{"formula": "CaMgF4", "sg": "P4/mmm, no. 123", "case": "(100) biaxial strain, ε = +1%", "xc": "PET-OMat-S (machine-learned potential)", "elastic strain energy [meV per atom]": 1.113, "average in-plane normal stress (+ tensile, − compressive) [GPa]": 1.435}
{"formula": "Pb5S3Se2", "sg": "R-3m", "case": "+1.5% biaxial strain in the (0001) plane", "xc": "RPBE", "elastic strain energy [meV per atom]": 2.941, "average in-plane normal stress (+ tensile, − compressive) [GPa]": 1.076}
{"formula": "Sn2Ge5Si", "sg": "R3m, no. 160", "case": "(0001) biaxial strain, ε = -1%", "xc": "MACE-MPA-0 (machine-learned potential)", "elastic strain energy [meV per atom]": 1.659, "average in-plane normal stress (+ tensile, − compressive) [GPa]": -1.046}
{"formula": "CaPbTi2O6", "sg": "Pmm2, no. 25", "case": "uniaxial strain ∥ [010]: -2.25%", "xc": "CHGNet 0.3.0 (machine-learned potential)", "elastic strain energy [meV per atom]": 1.778, "uniaxial tensile stress (negative in compression) [GPa]": -1.785}
{"formula": "HZO", "sg": "P-4m2, no. 115", "case": "(001) biaxial strain, ε = +4.5%", "xc": "PBEsol", "elastic strain energy [meV per atom]": 74.22, "average in-plane normal stress (+ tensile, − compressive) [GPa]": 22.88}
{"formula": "B2 WMo", "sg": "Pm-3m", "case": "+0.75% biaxial strain in the (001) plane", "xc": "EAM (force field)", "elastic strain energy [meV per atom]": 2.969, "average in-plane normal stress (+ tensile, − compressive) [GPa]": 3.970}
{"formula": "ScGaO3", "sg": "R32, no. 155", "case": "(0001) biaxial strain, ε = -2.4%", "xc": "r2SCAN", "elastic strain energy [meV per atom]": 16.15, "average in-plane normal stress (+ tensile, − compressive) [GPa]": -10.31}
{"formula": "SrCd2As2", "sg": "P-3m1", "case": "+3% uniaxial strain along [1-100]", "xc": "PET-MAD-S 1.6 (machine-learned potential)", "elastic strain energy [meV per atom]": 5.666, "uniaxial tensile stress (negative in compression) [GPa]": 2.334}